## aqueous species Co(C₃H₂O₄)(OH)(H₂O)₃⁻, octahedral, quartet, ligand bound by 2 carboxyl O; ligand, in any protonation state: malonate
B3LYP-D4/C-PCM with no outer waters results
min. Co–O bond length (ligand carboxyl O): 2.048 Å
largest distance from Co to a coordinated carboxyl O atom: 2.057 Å
r(Co-OH): 1.979 Å
length of the shortest Co–OH₂ bond: 2.168 Å
greatest cobalt–oxygen bond length to an aqua ligand: 2.474 Å